Relaxed structures from a DFT study of the gas-phase reaction Zr(N(CH3)2)4 + C6H5OH → Zr(OC6H5)(N(CH3)2)3 + HN(CH3)2; second reactant: a molecular model of a phenolic hydroxyl, surface modeled: an oxidised carbon mask, or a resist

They can include metastable forms and fragments. Learned potentials proposed many of the starting structures.

A free molecule (12 C, 23 H, 3 N, 1 O and 1 Zr atoms, singlet), relaxed in ωB97X-D3(BJ):
40
pbc="F F F"
Zr 0.655 -0.443 0.351
C -1.556 -0.593 2.214
H -1.804 0.207 2.938
H -2.147 -1.491 2.48
H -1.92 -0.249 1.226
N -0.131 -0.871 2.169
C 0.423 -1.298 3.434
H 0.27 -0.54 4.227
H -0.04 -2.241 3.786
H 1.505 -1.472 3.333
C 0.386 -1.521 -2.318
H 1.074 -0.653 -2.323
H -0.445 -1.271 -3.005
H 0.944 -2.374 -2.752
N -0.077 -1.797 -0.97
C -1.017 -2.891 -0.886
H -0.574 -3.841 -1.242
H -1.924 -2.702 -1.496
H -1.334 -3.037 0.158
C 3.255 0.5 1.228
H 3.903 1.169 0.629
H 2.456 1.134 1.661
H 3.853 0.117 2.078
N 2.682 -0.571 0.435
C 3.663 -1.427 -0.19
H 3.162 -2.206 -0.786
H 4.301 -1.936 0.559
H 4.336 -0.861 -0.865
O 0.088 1.391 -0.224
C -0.939 2.064 -0.777
C -1.99 1.381 -1.411
H -1.957 0.287 -1.457
C -3.05 2.09 -1.975
H -3.862 1.544 -2.466
C -3.081 3.485 -1.919
H -3.913 4.039 -2.362
C -2.034 4.165 -1.291
H -2.045 5.258 -1.241
C -0.969 3.466 -0.723
H -0.146 3.989 -0.23

The products' complex (14 C, 30 H, 4 N, 1 O and 1 Zr atoms, singlet), relaxed in ωB97X-D3(BJ):
50
pbc="F F F"
Zr 0.17 -0.628 -0.013
C 1.586 1.555 -2.08
H 2.032 1.921 -3.022
H 0.667 2.119 -1.869
H 2.302 1.73 -1.265
N 1.279 0.12 -2.134
C 2.465 -0.681 -2.452
H 2.185 -1.741 -2.514
H 2.944 -0.366 -3.397
H 3.192 -0.566 -1.635
C -2.22 -1.479 1.544
H -2.409 -2.501 1.93
H -2.485 -1.481 0.472
H -2.932 -0.794 2.049
N -0.841 -1.073 1.73
C -0.454 -1.06 3.12
H 0.605 -0.775 3.218
H -0.581 -2.055 3.595
H -1.057 -0.343 3.717
C 3.082 -0.878 1.264
H 4.02 -0.401 0.912
H 3.179 -1.012 2.361
H 3.03 -1.881 0.81
N 1.915 -0.107 0.913
C 1.889 1.218 1.496
H 1.923 1.192 2.603
H 0.958 1.749 1.218
H 2.734 1.85 1.153
C -0.447 -2.782 -2.216
H -1.335 -3.442 -2.135
H 0.276 -3.296 -2.884
H -0.781 -1.864 -2.728
N 0.116 -2.472 -0.924
C 0.453 -3.651 -0.153
H 0.827 -3.365 0.844
H -0.425 -4.31 0.006
H 1.24 -4.259 -0.644
O -1.129 0.733 -0.759
H 0.573 -0.027 -2.849
C -1.796 1.836 -0.377
C -2.308 2.712 -1.349
H -2.168 2.462 -2.404
C -2.986 3.869 -0.967
H -3.378 4.541 -1.736
C -3.166 4.176 0.384
H -3.698 5.085 0.68
C -2.662 3.304 1.352
H -2.802 3.528 2.415
C -1.983 2.143 0.983
H -1.598 1.447 1.734

The reactants' complex (14 C, 30 H, 4 N, 1 O and 1 Zr atoms, singlet), relaxed in ωB97X-D3(BJ):
50
pbc="F F F"
Zr 0.929 -0.632 -0.322
C 1.296 1.96 1.036
H 1.7 2.049 0.01
H 0.507 2.727 1.15
H 2.123 2.217 1.726
N 0.791 0.621 1.274
C 0.24 0.453 2.602
H -0.591 1.158 2.79
H 1.008 0.616 3.383
H -0.153 -0.568 2.729
C -0.193 1.255 -2.513
H 0.452 1.18 -3.411
H -1.151 1.711 -2.836
H 0.288 1.967 -1.822
N -0.39 -0.034 -1.872
C -0.977 -1.004 -2.787
H -1.115 -1.972 -2.28
H -1.97 -0.674 -3.153
H -0.341 -1.173 -3.68
C 2.938 -1.185 -2.393
H 3.193 -0.483 -3.211
H 1.991 -1.681 -2.678
H 3.72 -1.97 -2.367
N 2.799 -0.512 -1.116
C 4.003 0.164 -0.687
H 3.844 0.647 0.29
H 4.32 0.945 -1.407
H 4.849 -0.543 -0.575
C 1.302 -3.769 -0.191
H 2.232 -3.509 -0.72
H 1.584 -4.311 0.733
H 0.732 -4.476 -0.827
N 0.536 -2.577 0.101
C -0.7 -2.849 0.813
H -1.27 -1.918 0.98
H -0.515 -3.316 1.8
H -1.364 -3.524 0.238
O -2.514 -0.137 -0.107
H -1.792 0.067 -0.768
C -2.7 0.899 0.75
C -2.214 2.187 0.49
H -1.678 2.382 -0.442
C -2.414 3.208 1.421
H -2.025 4.209 1.209
C -3.104 2.965 2.61
H -3.259 3.769 3.335
C -3.603 1.683 2.856
H -4.15 1.478 3.782
C -3.405 0.654 1.937
H -3.784 -0.354 2.123
